Q: What does MS2 give for a neutral In interstitial in InGaTe2 in R-3m (28-atom cell, from the pure elements) (remark: doubtful: it includes the strain energy of another functional's geometry)?
A: The E<sub>f</sub> is 1.7 eV.

Q: What does DFT (PBEsol) give for the Si<sub>P</sub> defect (site 3 of 3) in Ga<sub>4</sub>Al<sub>2</sub>P<sub>3</sub>As<sub>3</sub> in P3m1 (site fraction 1/9)?
A: The ΔE<sub>sub</sub> is 1.8 eV.

Q: What does PBE+D3(BJ) give for InGaS<sub>2</sub> in R3m?
A: The electron band mass is 0.16 m_e.

Q: What does DFT (PBEsol) give for the L12 Ni<sub>3</sub>Mn(111) surface in Pm-3m (8.1 Å thick layer)?
A: The net magnetic moment μ is 1.3 μB/atom.

Q: What does DFT (PBEsol) give for TiBiFeRuO6 in R3?
A: The cell volume per atom is 11 A^3/atom.

Task: estimate the DFT-LDA result for the HfZr<sub>2</sub>N<sub>3</sub>(110) surface in I4/mmm (6.9 Å thick layer).
Answer: density of states within about 0.2 eV of the Fermi energy 0.317 states/eV per atom

Q: What does HSE06@PBE give for a (001) surface slab of HfO<sub>2</sub> (about 10 Å thick, with selenium in place of the outermost oxygen)?
A: The calculated minimum vertical band gap is 3.405 eV.

Task: estimate the PBE+D3(BJ) result for the neutral Vac<sub>Se</sub> defect (site 1 of 2) in GaSe in P-6m2 (32 atoms/cell).
Answer: mean outward displacement of first-shell atoms from the defect site -0.206 Å and largest displacement magnitude among host-lattice atoms 0.211 Å

Task: estimate the DFT-LDA result for the Ni<sub>Co</sub> defect (site 2 of 2) in TaWCo<sub>6</sub> in P-6m2 (+0.75% equibiaxial strain parallel to (0001), Ni doping level 5.56%).
Answer: cell length a 5.070 Å, lattice parameter c 4.020 Å, mean dopant–neighbour distance over the 12 closest atoms 2.511 Å and change in cell volume per atom 0.103 %

Q: What does DFT (PBE) give for Cl substituting for O (site 1 of 4) in MgZn3O4 in P3m1 (1 in 16)?
A: The cell length a is 3.341 Å, the lattice parameter c is 10.66 Å, the mean dopant–neighbour distance over the 4 closest atoms is 2.431 Å and the change in cell volume per atom is 4.348 %.

As measured, Ga2O3 (β) has an electron affinity of 4 eV (bulk).
Q: What does HSE06@PBE give for the corundum-type Ga<sub>2</sub>O<sub>3</sub>(0001) surface (6.8 Å thick layer)?
A: The electron affinity is 3.9 eV.

Task: estimate the DFT (PBEsol) result for the B<sub>C</sub> defect in anti-CdI2-type Ta<sub>2</sub>C (site fraction 1/9).
Answer: cell length a 3.102 Å, lattice parameter c 4.939 Å, mean dopant–neighbour distance over the 6 closest atoms 2.210 Å and change in cell volume per atom 0.556 %

Q: What does DFT (PBEsol) give for the F<sub>O</sub> defect in cubic ReO<sub>3</sub> (site fraction 1/24)?
A: The cell length a is 3.775 Å, the mean dopant–neighbour distance over the 2 closest atoms is 1.992 Å and the change in cell volume per atom is 0.610 %.

Task: estimate the DFT (PBEsol) result for a two-dimensional crystal of 1T-CrTe<sub>2</sub> (2-layer).
Answer: WF 5.2 eV

Q: What does DFT (PBEsol) give for Cd<sub>2</sub>Hg<sub>2</sub>Zn<sub>4</sub>P<sub>4</sub>BrCl<sub>3</sub> in Fmm2?
A: The ΔH<sub>f</sub> is -0.4 eV per atom.

Task: estimate the vdW-DF-cx result for ScGa<sub>2</sub>AlO<sub>6</sub> in R3.
Answer: calculated maximum gap around the Fermi energy 4.115 eV and calculated E<sub>gap</sub> (HOMO-LUMO) 4.115 eV